DFT results

GFN1-xTB (tight binding) run on B4P2AsSb (P3m1) (remark: without LO-TO splitting) finished: maximum zone-center phonon frequency (no LO-TO splitting) = 773 cm^-1